Computed values

RPBE//rev-vdW-DF2 predicts that the reaction RhF6* → RhF5* + F* on Rh(111) precovered with 5.0 C2H5 per nm² (1.01 nm² cell) (remark: any barrier to entering the layer is left out) has an energy of the activated complex relative to the reactant in the gas phase of -1.48 eV.

rev-vdW-DF2 gives an ordered monolayer of the phosphonic acid C12H24F3O3P (R-PO(OH)2 → RPO3H* + H*, R = 12,12,12-trifluorododecyl, H* on a surface anion) on pristine anatase TiO$_{2}$(101) (remark: not checked against measurements; a small difference, which magnifies errors; at one density or more, protons moved, so the layer isn't quite the equation's product) a reaction energy per additional molecule as coverage goes from 3.45 to 3.88 nm⁻² (negative if favourable) of -2.6 eV.

r2SCAN+rVV10 predicts that rock salt Zn0.67Mg0.33O with Ca on 16.7% of the cation sites (stress-free, one quasi-random Zn24Mg16Ca8O48 cell) has a Bader charge of Zn (average) of 1.30 e, a Bader charge of Mg (average) of 1.75 e, a Bader charge of Ca (average) of 1.50 e and a Bader charge of O (average) of -1.49 e.

RPBE//rev-vdW-DF2 gives the reaction 2 HfCp2Cl2(g) + 1/2 H2(g) + 2 SiH4(g) → HfSi2(s) + HfCl4(g) + 17/2 C2H2(g) + 3 CH4(g) (remark: this method missed its lab check, putting depositions too far uphill) a ΔE$_{rxn}$ (electronic) of 14.49 eV, a ΔG at 200 °C with each gas at 1 bar of 7.71 eV, a ΔG at 300 °C with each gas at 1 bar of 6.35 eV and a ΔG at 400 °C with each gas at 1 bar of 5.00 eV.

r2SCAN+rVV10//rev-vdW-DF2 predicts that the reaction MoF6* → MoF5* + F* on Si-terminated Mo5Si3(110) (remark: this method puts whole depositions too far uphill) has a ΔE$_{r}$ (each adsorbed species calculated separately) of -1.17 eV.

r2SCAN+rVV10 predicts that the reaction Ge-Se + H2O → Ge-OH + H-Se of one molecule with one Ge-Se bond in amorphous GeSe (at one 2.52 Å bond picked for a low transition state, with the attacked Ge bonded to 3 Se, and the leaving Se to 2 Ge at an angle of 89° to the bond, in the product) (remark: a learned potential made the glass; the attacked bond doesn't fully break) has an internuclear distance r between the attacked germanium and the leaving selenium of 3.00 Å, a distance from the molecule-derived O to the attacked Ge site of 1.86 Å, an O(molecule)–H(transferred) distance of 4.19 Å and a distance between the leaving Se and the transferred H of 1.49 Å.

PBEsol ΔSCF on r2SCAN+rVV10 geometries gives a C atom (in C4H10AlO; bonded to 3 H and C; 0.6 Å above the adsorbate-free surface's top heavy atom) of the adsorbed product of the step O-H* + AlMe2(OiPr) → O-AlMe(OiPr)* + CH4 on chlorinated α-Al2O3(0001), with 5.1 terminal Cl and 5.1 bridging OH per nm² (coverage 0.73 per nm²) (remark: its lab check passed, but had no case like this; the product may have lower forms) a C 1s core ionization energy (relative to the vacuum level of the surface with no adsorbate, calibrated using one experimental peak) of 290.97 eV.

transition-state theory on r2SCAN+rVV10 with PBEsol's prefactor predicts that one Al adatom at the A step of Ti(0001), the step with a square microfacet (remark: this method missed its lab check on barriers; the prefactor is assumed, and may be tenfold off) has an interlayer mass-transport rate per path, exchange mechanism, downward, at 25 °C of 1.9e+09 s⁻¹, an interlayer mass-transport rate per path, exchange mechanism, downward, at 100 °C of 9.1e+09 s⁻¹, an interlayer mass-transport rate per path, exchange mechanism, downward, at 250 °C of 5.3e+10 s⁻¹ and an interlayer mass-transport rate per path, exchange mechanism, downward, at 400 °C of 1.4e+11 s⁻¹.

HISS gives a Ga vacancy near the interface of SiO$_{2}$ on the polar faces of Al$_{0.25}$Ga$_{0.75}$N (Al$_{0.25}$Ga$_{0.75}$N side of interface 1 (metal face (0001), against SiO$_{2}$), 5.8 Å deep, coordinated by 4 N) (remark: one site in one model; a metastable level in HSE06; a broken-symmetry spin state; the same calculation in HSE06 missed its lab check) an E$_{t}$ − E$_{v}$ (+1/0), Al$_{0.25}$Ga$_{0.75}$N of 1.42 eV.

G0W0@ωB97X-D3(BJ)//ωB97X-D3(BJ) predicts that gaseous HfF2(OH) (name: difluoro(hydroxo)hafnium) (remark: not checked against measurements) has an IE of occupied level 1, numbered from the top with degenerate levels merged of 7.6 eV, an IE of occupied level 2, numbered from the top with degenerate levels merged of 12.8 eV, an IE of occupied level 3, numbered from the top with degenerate levels merged of 14.7 eV, an IE of occupied level 4, numbered from the top with degenerate levels merged of 14.9 eV, an IE of occupied level 5, numbered from the top with degenerate levels merged of 15.6 eV and an IE of occupied level 6, numbered from the top with degenerate levels merged of 17.8 eV.

DFT (r2SCAN) gives an O atom (neighbours Ga at 1.83 Å (which has 3 O), Ga at 1.88 Å (4 O), Zn at 2.17 Å (4 O); 3.16 Å from the defect) at an O vacancy holding one H (charge 0; as H on metal; the missing O was bonded to 2 Ga and 2 Zn; nearest metals Ga at 1.8 Å, Ga at 2.0 Å, Zn at 2.1 Å, Zn at 2.7 Å and Zn at 2.8 Å) in amorphous Ga-Zn oxide (Ga:Zn = 2:1) (remark: not checked against measurements; a learned potential made the glass; this form is never the stable one in HSE06) a one-third of the trace of the ¹⁷O hyperfine tensor of -54.2 MHz, a smallest-magnitude principal value of the ¹⁷O hyperfine tensor of -47.2 MHz, an intermediate-magnitude principal value of the ¹⁷O hyperfine tensor of -47.3 MHz and a largest-magnitude principal value of the ¹⁷O hyperfine tensor of -68.1 MHz.

hybrid DFT (HSE06) gives As-on-Al substitution close to the Al$_{2}$O$_{3}$/In$_{0.5}$Ga$_{0.5}$As(001) interface, In$_{0.5}$Ga$_{0.5}$As cation-terminated (2.1 Å into the amorphous Al2O3 from interface 1, the upper cation-terminated (001) face of In0.5Ga0.5As against Al2O3, at a site bonded to 6 O, Fermi level at the VBM of In0.5Ga0.5As, against grey As and fcc Al) (remark: one site in one model; includes a wider rearrangement of the stack; not converged with the cell's size; a hybrid's energy for a metal is a doubtful reference; not checked against measurements) a formation energy of the defect with charge q = 0 of 5.62 eV.

RPBE on r2SCAN+rVV10 geometries gives a Pca2_1 Hf$_{0.5}$Zr$_{0.5}$O$_{2}$(111) ferroelectric capacitor with Ir(111) electrodes under short-circuit boundary conditions (6 cation planes thick, ordered alloy, fcc Ir strained to fit the film, abrupt single-domain model, polarization counted from cubic fluorite, with 1/2 O removed and 1/2 F added for each outermost cation at its top interface, polarized away from the top interface) (remark: not checked against measurements) a shift in the top-electrode electron injection barrier, referenced to the stoichiometric interface of -0.29 eV.

HSE06 on r2SCAN geometries predicts that an O atom (neighbours Ga at 1.98 Å (which has 5 O), Ga at 2.05 Å (4 O), In at 2.08 Å (3 O); 2.33 Å from the defect) at an O vacancy with one H 2.5 Å away (charge 0; as H on metal; the missing O was bonded to 1 In, 1 Ga and 1 Zn; the metals nearest to the vacant site are In at 2.0 Å, Zn at 2.2 Å, In at 2.6 Å, Ga at 3.1 Å and Zn at 3.1 Å) in amorphous InGaZnO4 of low density (5.24 g/cm³) (remark: not checked against measurements; a learned potential made the glass; this form is never the stable one in HSE06) has a one-third of the trace of the ¹⁷O hyperfine tensor of -18.1 MHz, a smallest-magnitude principal value of the ¹⁷O hyperfine tensor of -5.6 MHz, an intermediate-magnitude principal value of the ¹⁷O hyperfine tensor of -6.2 MHz and a largest-magnitude principal value of the ¹⁷O hyperfine tensor of -42.6 MHz.

DFT (r2SCAN) predicts that helium at an interstitial site in nickel monoaluminide [Pm-3m, #221] (additional low-energy He_i geometry, neighbours Ni ×2 and Al ×4, nearest pristine-lattice Ni site at 1.43 Å) has a nearest He–Ni separation of 1.77 Å and a nearest He–Al separation of 2.18 Å.

transition-state theory with Eckart tunneling on r2SCAN-D4//ωB97X-D3(BJ) predicts that the gas-phase protolysis Ti(OH)2Br2 + H2O → Ti(OH)3Br + HBr (remark: the same calculation in ωB97M-V missed its lab check on rates) has a log₁₀[k$_{∞}$(100 °C)/(cm³ molec⁻¹ s⁻¹)] of -15.3, a log₁₀[k$_{∞}$(200 °C)/(cm³ molec⁻¹ s⁻¹)] of -14.9, a log₁₀[k$_{∞}$(300 °C)/(cm³ molec⁻¹ s⁻¹)] of -14.7 and a log₁₀[k$_{∞}$(400 °C)/(cm³ molec⁻¹ s⁻¹)] of -14.4.

DFT (r2SCAN) predicts that Os on Ti's site in tetragonal SrTiO3 [I4/mcm] (net spin 1 μB at charge +3 and 2 μB at charge +2) (remark: depends on the cell's size; may include a distortion of the host itself) has a mass-weighted lattice relaxation ΔQ between the +3 and +2 charge states of 1.62 amu^½ Å and a max. atomic displacement, +3/+2 of 0.07 Å.

r2SCAN on r2SCAN+rVV10 geometries gives an F atom (in F6W; bonded to W, and to Al of the surface; one of 2 alike) of reacted WF6 (turned into F6OW (with O from the slab, on Al)) on AlN(10-10) fully covered with Al-OH and N-H groups (one OH per top Al, one H per top N) (surface coverage 1.08 nm⁻²) (remark: the surface is metastable, as it has a lower form; other products may be lower) a ground-state QTAIM charge of F of -0.84 e, a QTAIM charge of F in the presence of the core hole, including the hole's charge of -0.09 e, an increase in the adsorbate's Bader electron population with the core hole (an overestimate of the charge transfer) of 0.13 and an initial-state F 1s CLS range over like atoms (max − min) of 0.26 eV.

HSE06 on r2SCAN geometries gives an O atom (bonded to 4 Zn; 2.47 Å from the defect) at an O vacancy (charge +2; the missing O was bonded to 1 Ga and 2 Zn; nearest metals Zn at 2.0 Å, Ga at 2.0 Å, Zn at 2.2 Å, Ga at 3.2 Å and Zn at 3.2 Å) in amorphous oxide of Ga and Zn in the atomic ratio 1:2 (remark: such values missed their lab check; a learned potential made the glass; includes a lasting rearrangement of the glass) a ¹⁷O C_Q of 4.61 MHz.

HISS predicts that V_N near the Al$_{2}$O$_{3}$/Al$_{0.25}$Ga$_{0.75}$N(0001) interface (d = 6.1 Å from interface 2 into Al$_{0.25}$Ga$_{0.75}$N, (000-1) N-face of Al$_{0.25}$Ga$_{0.75}$N abutting Al$_{2}$O$_{3}$, NN: 1 Al + 3 Ga) (remark: one site in one model; the same calculation in HSE06 missed its lab check) has an E$_{t}$ − E$_{v}$ (+3/+1), Al$_{0.25}$Ga$_{0.75}$N of 1.13 eV, an E$_{t}$ − E$_{v}$ (+1/0), Al$_{0.25}$Ga$_{0.75}$N of 3.80 eV and an E$_{t}$ − E$_{v}$ (0/-1), Al$_{0.25}$Ga$_{0.75}$N of 4.01 eV.

HSE06 on r2SCAN geometries predicts that an In atom (bonded to 4 O; to 6 O without the defect; 2.73 Å from the defect) at an O vacancy (charge +2; the missing O was bonded to 4 In; nearest metals In at 2.2 Å, In at 2.4 Å, In at 2.6 Å, In at 2.7 Å and In at 3.5 Å) in amorphous In-Ga oxide (In:Ga = 2:1) (remark: such values missed their lab check, which had only other elements; a learned potential made the glass; the sign means little, as η is near 1) has a ¹¹⁵In NQCC (C_Q) of 436 MHz.

RPBE//rev-vdW-DF2 gives the elementary step Si$_{2}$H$_{6}$_ad → 2 SiH$_{3}$_ad on Mo(321) with a F precoverage of 10.8 × 10¹⁴ atoms/cm² (supercell area of 1.11 nm²) (remark: the layer rearranges into a higher form than its reference, and a lower one may exist; the barrier may be too low, as DFT didn't follow the whole path) a reverse reaction barrier with respect to separately adsorbed products of 1.14 eV and an energy of the activated complex relative to the reactant in the gas phase of 1.09 eV.

DFT (r2SCAN) predicts that a Ga atom (bonded to 4 O at 1.83 to 1.92 Å) in amorphous oxide of In and Ga in the atomic ratio 1:5 (defect-free quenched configuration #4) (remark: such values missed their lab check; a learned potential made the glass) has a gallium-71 quadrupolar coupling C_Q of 27.0 MHz and a quadrupole asymmetry parameter η of 0.43.

hybrid DFT (HSE06) gives molybdenum at an interstitial site in trigonal tellurium [P3$_{1}$21, #152] (remark: a lower state may be missing; a further charge may be stable; this method missed its lab check) a lowest stable charge state q of 0.00 e.

HSE06 on r2SCAN geometries predicts that a Zn atom (bonded to 4 O; 3.69 Å from the defect) at interstitial H (charge -1; as H on metal; nearest metals Zn at 1.6 Å, Zn at 1.7 Å, Zn at 2.4 Å, Zn at 2.4 Å and Zn at 3.0 Å) in amorphous oxide of Ga and Zn in the atomic ratio 1:5 (remark: such values missed their lab check; a learned potential made the glass; usually not the lowest form at this charge; the sign means little, as η is near 1) has a ⁶⁷Zn quadrupolar coupling constant C_Q of -18.0 MHz.

DFT (r2SCAN) predicts that iodine trapped by the nitrogen vacancy in tantalum nitride [P-62m, #189] (I with 5 Ta and 6 N neighbors) (remark: not checked against measurements; the small cell strains the interstitial, raising its energy; the small cell strains the trapped impurity, raising its energy) has a binding energy E$_{b}$ between the vacancy and the I interstitial (zero-point vibrations omitted, positive if binding is favourable) of 3.56 eV and a vacancy trapping energy of interstitial iodine with zero-point correction (positive when trapping is favorable) of 3.56 eV.

DFT (r2SCAN) gives a lithium–oxygen defect pair (Li$_\text{Ga}$–O$_\text{N}$) in alpha-gallium nitride (charge -1, atom: O with 3 Ga at 1.94 to 1.95 Å and 1 Li at 2.12 Å, part of the defect) an O Bader charge q (ground state) of -1.33 e.

harmonic transition-state theory on optB88-vdW//rev-vdW-DF2 gives the reaction RhCl(CO)2* → Rh(CO)2* + Cl* on Al/Rh-terminated RhAl(110) precovered with 5.9 CH3 per nm² (1.01 nm² cell) (remark: the same calculation in rev-vdW-DF2 missed its lab check on clean surfaces' barriers; it may split as it lands; no saddle, as the path falls straight to the products; may be too fast, as any rise to the separated fragments isn't counted) a 200 °C forward rate constant, log10(k/s⁻¹) of 13.0, a 300 °C forward rate constant, log10(k/s⁻¹) of 13.1 and a 400 °C forward rate constant, log10(k/s⁻¹) of 13.1.

r2SCAN on HSE06 geometries gives a vacancy of Ge next to interstitial H in diamond-cubic Ge [Fd-3m] (at the measured lattice, charge -2, spin 1/2, about Cs symmetry, nucleus: Ge with 4 Ge at 2.45 to 2.46 Å, 4.31 Å from the atom with the most spin, mean of 2 alike) (remark: probably depends on the cell's size; sensitive to the k-mesh; the isotropic part lacks core polarization) an isotropic component of the germanium-73 hyperfine tensor of -4.30 MHz and a ⁷³Ge axial hyperfine parameter b (defined by A∥ = a + 2b) of -1.06 MHz.

PBEsol on HSE06 geometries predicts that a fluorine–titanium defect pair (F$_\text{O}$–Ti$_\text{Hf}$) in hafnium oxide [Pca2$_{1}$, #29] (charge 0, spin 1/2, on the O site with 3 Hf at a mean 2.10 Å, about C1 symmetry, nucleus: O with 2 Hf at 2.01 to 2.09 Å and 1 Ti at 2.12 Å, 2.12 Å from the atom with the most spin) (remark: the electron may be partly the host's own) has a ¹⁷O isotropic hyperfine coupling constant of 3.24 MHz, an anisotropic ¹⁷O hyperfine coupling constant b (A∥ = a + 2b) of -2.08 MHz, a ¹⁷O quadrupole coupling constant of 1.61 MHz and a local spin population from Voronoi analysis of 0.018 electrons.

binary-encounter-Bethe (BEB) theory on G0W0 levels//ωB97X-D3(BJ) predicts that gaseous MeCpH (name: 1-methylcyclopentadiene) (remark: this method missed its lab check) has a maximum total electron-impact ionization cross section of 15.5 Å².

binary-encounter-Bethe (BEB) theory on G0W0 levels//ωB97X-D3(BJ) predicts that gaseous CrO2Br (name: bromodioxochromium) (remark: not checked against measurements) has a σ$_{ion}$ (total, electron impact, 100 eV) of 9.92 Å², a σ$_{ion}$ (total, electron impact, 200 eV) of 8.34 Å², a σ$_{ion}$ (total, electron impact, 500 eV) of 5.17 Å² and a σ$_{ion}$ (total, electron impact, 1000 eV) of 3.21 Å².